- α-cristobalite SiO2(101) with 4.9 single silanols per nm², C atom (in a molecule with no bond to the surface; bonded to 3 H and C; one of 2 alike) of intact adsorbed SiHMe(OEt)2, coverage 0.61 per nm²: r2SCAN+rVV10 C-H bond distance 1.09 Å, d(C–C) 1.51 Å, perpendicular height above the outermost heavy atom of the adsorbate-free substrate 1.7 Å